DFT (r2SCAN) predicts that the (100) surface of KNa2VO4 (I-42m) (8.6 Å film) has a surface energy of 0.61 J/m2. SevenNet-l3i5 (machine-learned potential) gives the RbGaP (010) surface (C2/m) (film thickness 4.0 Å) a surface energy of 0.23 J/m2. hybrid DFT (HSE06) gives the Nb6Cr7 (10-11) surface (R-3m) (film thickness 12.5 Å) (remark: doubtful: it includes the strain energy of another functional's geometry) a surface energy of 3.03 J/m2. HSE12s gives the La8PtAu2 (110) surface (C2/m) (film thickness 15.0 Å) (remark: doubtful: it includes the strain energy of another functional's geometry) a surface energy of 0.80 J/m2. DFT-PBEsol gives the YCo2Si2 (100) surface (I4/mmm) (film thickness 9.6 Å) a surface energy of 2.40 J/m2. DFT (LDA) gives the Co2Pt2NiAl (110) surface (P4mm) (film thickness 3.8 Å) (remark: doubtful: it includes the strain energy of another functional's geometry) a surface energy of 2.79 J/m2. DFT-PBEsol predicts that the TiMnFeCo (110) surface (F-43m) (film thickness 6.1 Å) (remark: doubtful) has a surface energy of 2.60 J/m2. DFT (r2SCAN) predicts that the (110) surface of TiIr8 (I4/mmm) (17.2 Å film) has a surface energy of 2.93 J/m2. DFT-PBEsol predicts that the (10-10) surface of Sr2RhGa6 (P-3m1) (5.2 Å film) has a surface energy of 0.62 J/m2. DFT (LDA) predicts that the HgGaSbTe (11-20) surface (R3m) (film thickness 6.6 Å) (remark: doubtful: it includes the strain energy of another functional's geometry) has a surface energy of 0.42 J/m2. DFT (r2SCAN) predicts that the Mg3Rh2Zn4 (100) surface (C2/m) (film thickness 8.3 Å) has a surface energy of 1.49 J/m2. SevenNet-l3i5 (machine-learned potential) gives the Cu2ZrF8 (101) surface (I422) (film thickness 9.4 Å) a surface energy of 0.38 J/m2. DFT (r2SCAN) gives the Cd2SnS2Se (11-20) surface (P3m1) (film thickness 7.9 Å) a surface energy of 0.39 J/m2. PET-OMat-S (machine-learned potential) gives the MgCu2Zn4 (101) surface (I4/mmm) (film thickness 7.7 Å) a surface energy of 1.05 J/m2. DFT (LDA) gives the Ag8Cu (0001) surface (P-31m) (film thickness 6.9 Å) (remark: doubtful: it includes the strain energy of another functional's geometry) a surface energy of 1.14 J/m2. hybrid DFT (HSE06) predicts that the LaIrRhSb2 (100) surface (P4/nmm) (film thickness 9.1 Å) (remark: doubtful: it includes the strain energy of another functional's geometry) has a surface energy of 0.96 J/m2. DFT (LDA) predicts that the Ga5PSb4 (100) surface (Imm2) (film thickness 6.3 Å) (remark: doubtful: it includes the strain energy of another functional's geometry) has a surface energy of 0.70 J/m2. DFT (r2SCAN) predicts that the (110) surface of La4AgIn (P4/mmm) (11.1 Å film) has a surface energy of 0.71 J/m2. PET-MAD-S 1.6 (machine-learned potential) predicts that the Nb2W2Mo3 (001) surface (C2/m) (film thickness 14.1 Å) has a surface energy of 3.47 J/m2. DFT-PBEsol predicts that the KSrBi (10-10) surface (P6_3/mmc) (film thickness 15.3 Å) has a surface energy of 0.81 J/m2. r2SCAN+SOC predicts that the (010) surface of B5PAs2Sb2 (Imm2) (5.2 Å film) (remark: doubtful: it includes the strain energy of another functional's geometry) has a surface energy of 1.42 J/m2. PET-OMat-S+D3(BJ) (machine-learned potential) gives the Bi3InSe6 (100) surface (Cmc2_1) (film thickness 11.5 Å) a surface energy of 0.50 J/m2. DFT-PBEsol predicts that the Pt5Cu (100) surface (C2/m) (film thickness 17.4 Å) has a surface energy of 2.13 J/m2. DFT-PBEsol gives the (010) surface of Li2NiO3 (C2/m) (8.4 Å film) a surface energy of 2.44 J/m2. DFT (LDA) predicts that the TiCuGeSi (100) surface (P4/nmm) (film thickness 9.0 Å) (remark: doubtful: it includes the strain energy of another functional's geometry) has a surface energy of 2.20 J/m2. DFT (r2SCAN) predicts that the (110) surface of RuCuGa2 (P4/mmm) (8.8 Å film) has a surface energy of 1.22 J/m2. DFT-PBEsol gives the GaAlP2 (11-20) surface (R-3m) (film thickness 3.8 Å) a surface energy of 0.83 J/m2. HSE12s gives the (110) surface of VCr8 (I4/mmm) (12.0 Å film) (remark: doubtful: it includes the strain energy of another functional's geometry) a surface energy of 3.94 J/m2. DFT (r2SCAN) predicts that the tin arsenide (10-10) surface (P6_3/mmc) (film thickness 6.9 Å) has a surface energy of 0.50 J/m2. r2SCAN+rVV10 gives the RbCrCl3 (110) surface (C2/c) (film thickness 12.0 Å) (remark: not the ground state) a surface energy of 0.20 J/m2. MACE-MPA-0 (machine-learned potential) gives the SrRuNiSi2 (100) surface (I-4m2) (film thickness 8.0 Å) a surface energy of 1.23 J/m2. DFT (r2SCAN) predicts that the Sr4RhPt (001) surface (C2/c) (film thickness 5.6 Å) has a surface energy of 0.36 J/m2.